Computed values

r2SCAN+rVV10 run on NbAg3O4 (space group I-42m) finished: volume = 16 Å³ per atom